Calculated properties

water-solvated [MoF3(OH)(H2O)2] complex, distorted octahedral, triplet; B3LYP-D4/C-PCM with no outer waters; minimum Mo–F bond length 1.929 Å; longest Mo–F bond distance 1.972 Å; Mo–OH distance 1.886 Å; distance from Mo to the nearest coordinated water oxygen 2.189 Å; longest Mo–water bond distance 2.274 Å
aqueous [MoOF3(OH)(H2O)]⁻, distorted octahedral, doublet; B3LYP-D4/C-PCM with no outer waters; minimum Mo–F bond length 1.957 Å; longest Mo–F bond distance 1.975 Å; length of the terminal Mo–oxo bond 1.684 Å; Mo–OH distance 1.955 Å; Mo–OH2 bond length 2.465 Å